Q: What does HSE06 hybrid DFT give for C on Al's site next to La on Al's site in alpha-Al2O3 in R-3c (charge 0, spin 1/2, about C1 symmetry, nucleus: O with 1 C at 1.34 Å and 2 Al at 1.90 to 2.05 Å, 1.34 Å from the atom with the most spin)?
A: The site-projected net spin of p character (PAW sphere) is 0.046 electrons.

Task: estimate the HSE06 hybrid DFT result for cobalt on the yttrium site in cubic Y2O3 in Ia-3 (charge +2, spin 3, on the Y site with 6 O at a mean 2.28 Å, about C1 symmetry, nucleus: O with 1 Co at 1.85 Å and 3 Y at 2.41 to 2.48 Å, 1.85 Å from the atom with the most spin) (remark: a lower, rearranged state exists).
Answer: site-projected net spin of p character (PAW sphere) 0.326 electrons

Task: estimate the HSE06 hybrid DFT result for a complex of a nitrogen-site vacancy and manganese on the gallium site in GaN (charge +3, spin 2, about Cs symmetry, nucleus: N with 1 Mn at 1.91 Å and 3 Ga at 1.97 to 1.99 Å, 1.91 Å from the atom with the most spin).
Answer: site-projected net spin of p character (PAW sphere) -0.074 electrons

Q: What does HSE06 hybrid DFT give for a complex of lutetium on the hafnium site and fluorine on the oxygen site in monoclinic HfO2 (charge +1, spin 1/2, on the O site with 3 Hf at a mean 2.08 Å, about C1 symmetry, nucleus: O with 3 Hf at 2.06 to 2.17 Å, 2.52 Å from the atom with the most spin)?
A: The site-projected net spin of p character (PAW sphere) is 0.146 electrons.